Calculated properties

* α-cristobalite SiO2(101) with 4.9 single silanols per nm², band of the antisymmetric Ru-C stretch of C bonded to O and Ru (one mode per cell) at the reacting site before the step O-Ru(C5H5)(CO)2* + H2O → O-Ru(OH)(CO)2* + CpH (earlier: RuCpEt(CO)2 binds at O-H and loses Et as C2H6), 1.6 nm² cell: r2SCAN+rVV10 bond length averaged over the stretching bonds 1.862 Å, Cartesian spring constant between the bonded atoms along the internuclear axis 12.4 eV/Å², band composition (share of the assigned motion) 65 %
* hydroxylated wurtzite ZnO(0001), with 5.6 bridging OH per nm², C atom (in C4H10Al; bonded to 2 H, C and Al; C-C 1.54 Å, C-Al 2.07 Å) of reacted AlEt3 (split into C4H10Al (on O) and C2H5 (on Zn)), coverage 0.92 per nm²: r2SCAN on r2SCAN+rVV10 geometries (remark: the slab has an unscreened polarization field; other products may be lower) ground-state Bader charge of C -0.67 e, final-state Bader charge of C, including the core-hole charge -1.31 e, extra electrons in the adsorbate's Bader volumes with the core hole relative to the ground state (overestimate of charge transfer) 0.21
* Ga-Zn-O in the amorphous phase (Ga:Zn at. ratio 1:5), Zn atom (bonded to 4 O at 1.91 to 2.02 Å), defect-free, quenched sample 6: r2SCAN with semicore states (remark: such values missed their lab check; a learned potential made the glass) C_Q (e²qQ/h) of ⁶⁷Zn -12.9 MHz
* H/Cu(111) at a coverage of 13.7 atoms/nm², recoil ejection of CuH from the surface, kick along the outward normal to the group CuH as a whole with ligands that it shared with its neighbours, which has 9 Cu-Cu, 2 Cu-H and 2 H-Cu bonds to the surface and whose Cu lies 0.79 Å below the highest atom, 0.66 nm² cell at 0 K, one trajectory after a recoil of 5.716 eV, the departing fragment being the kicked atoms with any ligands that hung on them, less any that have broken away: r2SCAN molecular dynamics restoring force on the departing fragment at 132.57 fs 0.50 eV/Å, restoring force on the departing fragment at 180.97 fs 0.17 eV/Å
* HfO2/Si(001) interface, O atom (bonded to 3 Hf at 2.02 to 2.07 Å; 3.2 Å from the defect's centre; 3.6 Å into the amorphous HfO2 from the interface) at a Si dangling bond (backed by two Si and one O) with added NH2 (charge 0; 0.4 Å into the amorphous HfO2 from the interface) in a stack: r2SCAN ΔSCF on HSE06 geometries (remark: atoms' shifts narrowly missed their lab check; one small model of the interface) defect-induced shift in the O 1s binding energy of the same atom -0.11 eV
* gas-phase ligand exchange MoCp2Cl2 + AlCl3 → MoCpCl3 + AlCpCl2: ωB97M-V//ωB97X-D3(BJ) (remark: not checked against measurements; spin-contaminated) enthalpy of the singlet transition state for step 1 of 2 relative to the separated reactants at 298 K 71.6 kJ mol⁻¹
* gaseous ZrCl(OH)3, name: chlorotrihydroxozirconium: binary-encounter-Bethe (BEB) theory on G0W0 levels//ωB97X-D3(BJ) (remark: not checked against measurements) total cross section for ionization by electron impact at 100 eV 13.9 Å², total cross section for ionization by electron impact at 200 eV 11.5 Å², total cross section for ionization by electron impact at 500 eV 6.93 Å², total cross section for ionization by electron impact at 1000 eV 4.25 Å²
* CdTe, S-for-Te substitution, with the pure elements as reservoirs: hybrid DFT (HSE06) (remark: not checked against measurements) formation energy for EF in the middle of the band gap -0.24 eV, preferred defect charge q with the electron chemical potential at mid-gap 0.00 e, charge-state 0 formation energy (EF at the VB maximum) -0.24 eV